DFT results

* monoclinic NaLi<sub>2</sub>TaO<sub>4</sub> (C2/m): SevenNet-l3i5 (machine-learned potential) bulk modulus B<sub>0</sub> 51 GPa
* cubic LiScCuAl (F-43m): rev-vdW-DF2 density of states N(E) averaged over approximately E<sub>F</sub> ± 0.2 eV 0.136 states/eV per atom, isotropic shear modulus μ (Hill approximation) 61.88 GPa, polycrystalline Young's modulus (Hill) 147.5 GPa, C11 135.8 GPa, C12 51.65 GPa, C44 80.17 GPa
* BeZnSe2 (P-4m2): DD-r2SCANH calculated direct gap E<sub>g</sub>,dir 3.942 eV
* rhombohedral CsK<sub>2</sub>Au<sub>3</sub>Bi<sub>2</sub> (R-3m): r2SCAN Γ-point frequency of the computational cell's topmost phonon branch 158.3 cm-1
* A15 Mo<sub>3</sub>Sn, (001) plane strained biaxially by -3%, remaining dimensions unchanged: LDA (VWN) density of states N(E) averaged over approximately E<sub>F</sub> ± 0.2 eV 0.577 states/eV per atom
* MgCu2GeSe4 (I-42m), -1.5% uniaxial strain along [001]: PET-OMat-S (machine-learned potential) lowest q = 0 optical phonon frequency ν<sub>opt</sub> (minus sign if imaginary) 57.00 cm-1
* Cu5As (Cmmm): PBEsol bulk modulus B<sub>0</sub> 151 GPa
* orthorhombic CuSbS (Pmn2<sub>1</sub>): PBEsol (remark: without LO-TO splitting) top zone-centre optical mode 302 cm-1
* monoclinic Ag<sub>3</sub>As<sub>11</sub> (Cm), under biaxial strain of -2% in the (001) plane: HSE06 (remark: without LO-TO splitting) top zone-centre optical mode 286 cm-1
* triclinic LiC<sub>2</sub>HO<sub>2</sub> (P-1), [100] axis strained by +3%, remaining dimensions unchanged: PBEsol static ε<sub>r</sub> 4.7
* tetragonal Ga<sub>3</sub>PSb<sub>2</sub> (I-4m2), at 0.5 gigapascals: PET-OMat-S (machine-learned potential) atomic volume 26.5 A^3/atom
* trigonal Y<sub>3</sub>InAg<sub>2</sub> (P-3m1): PBEsol aggregate compressional wave velocity V<sub>P</sub> 3.899 km/s, transverse acoustic velocity v<sub>T</sub> in polycrystalline form 1.933 km/s, θ<sub>D</sub> from the mean sound velocity 224.4 K
* Mg4Sc3Ag (Im-3m): HSE06 (remark: doubtful: it includes the strain energy of another functional's geometry) formation enthalpy -0.04 eV atom⁻¹
* hexagonal AlB<sub>2</sub>N<sub>3</sub> (P6<sub>3</sub>mc): DD-RSH-CAM calculated direct gap E<sub>g</sub>,dir 7.486 eV
* tetragonal ordered ZnSe<sub>0.8</sub>Te<sub>0.2</sub> (I-4m2), under biaxial strain of +1% in the (100) plane: r2SCAN+D4 atomic volume 23.9 A^3/atom
* Ta3Ga2B2 (Immm): vdW-DF-cx formation enthalpy -0.25 eV atom⁻¹
* orthorhombic Ga<sub>4</sub>PBiSb<sub>2</sub> (Pmm2): SevenNet-0 (machine-learned potential) bulk modulus B<sub>0</sub> 42 GPa
* orthorhombic Rh<sub>2</sub>PtCu<sub>3</sub> (Amm2), [100], [010] shear strain component = +4.5%: r2SCAN calculated VBM–CBM gap 0.00 eV
* rhombohedral CdMn<sub>2</sub>TiO<sub>6</sub> (R3): LDA max. atomic spin moment m<sub>s</sub> 4.582 Bohr magnetons
* orthorhombic BaCaAuAg (Amm2): r2SCAN+SOC formation enthalpy -0.52 eV atom⁻¹
* LuScS2O6ClF (Pm): DD-r2SCANH calculated VBM–CBM gap 6.77 eV
* monoclinic ordered Zr<sub>0.5</sub>Ti<sub>0.5</sub>Ta<sub>2</sub>Mo<sub>3</sub> (C2/m): r2SCAN atomic volume 16.8 A^3/atom
* monoclinic AsBi<sub>5</sub> (Cm): r2SCAN+D3(BJ) mean interatomic distance between bismuth and its 3 nearest neighbouring atoms 2.985 Å
* trigonal Ta<sub>2</sub>Nb<sub>3</sub>HfC<sub>6</sub> (P3m1): HSEsol calculated VBM–CBM gap 0.00 eV
* trigonal TaCrC (P3m1), (11-20) plane strained biaxially by +1.5%, remaining dimensions unchanged: PBEsol density of states N(E) averaged over approximately E<sub>F</sub> ± 0.2 eV 0.451 states/eV per atom, ⟨v<sub>F</sub>⟩ 3.831 10⁵ m/s, E<sub>strain</sub> 9.965 meV per atom, average in-plane normal stress (+ tensile, − compressive) 8.787 GPa
* orthorhombic Mg<sub>2</sub>CuAl (Amm2): PET-OMAD-S (machine-learned potential) bulk modulus B<sub>0</sub> 57 GPa
* orthorhombic CaSeS (Cmcm): vdW-DF3-opt1 formation enthalpy -1.34 eV atom⁻¹
* trigonal LaTiTaO<sub>6</sub> (P-31c), under biaxial strain of -0.5% in the (0001) plane: r2SCAN length of lattice vector a 5.191 Å, unit-cell edge length c 10.39 Å, density 6.353 g/cm^3, mean nearest-neighbour (NN) spacing 2.015 Å, distance from oxygen to the closest atom in its first coordination shell 1.957 Å, longest O–X distance (X = first-shell neighbor) 1.980 Å
* trigonal LaYPd<sub>2</sub>Ga<sub>2</sub> (P-3m1): PBEsol+SOC calculated VBM–CBM gap 0.00 eV
* orthorhombic bismuth tungstate (Aea2), -2.25% uniaxial strain parallel to [010]: GW (G0W0@HSE06) calculated VBM–CBM gap 3.74 eV
* NiAsTe (Pmn21): LDA density of states N(E) averaged over approximately E<sub>F</sub> ± 0.2 eV 0.498 states/eV per atom, isotropic shear modulus μ (Hill approximation) 47.71 GPa, polycrystalline Young's modulus (Hill) 125.5 GPa, VRH Poisson's ratio 0.315, aggregate compressional wave velocity V<sub>P</sub> 4.767 km/s, transverse acoustic velocity v<sub>T</sub> in polycrystalline form 2.476 km/s
* RuRh2Ga3 (P4/mmm): HSE06 calculated VBM–CBM gap 0.00 eV